Simulation summary

| Crystal | Case | Method | Remark | Result |
|---|---|---|---|---|
| CH3NC(CH3)NCH(ads) → CH3NC(CH3)N(ads) + CH(ads) on RuAl(100) with Al termination | - | rev-vdW-DF2 | not checked against measurements; the program warned about an electronic state | reaction energy (each species adsorbed separately) -0.21 eV |
| clean (0001) surface of ruthenium | reaction Ta(NtBu)(NMe2)3 → C10H26N4Ta* + H* (by C-H scission; Ta(NtBu)(NMe2)3 = (tert-butylimido)tris(dimethylamido)tantalum), in-plane cell area 1.01 nm² | r²SCAN+rVV10 | not checked against measurements | reaction energy (from the separated reactants to the adsorbed products) -4.68 eV |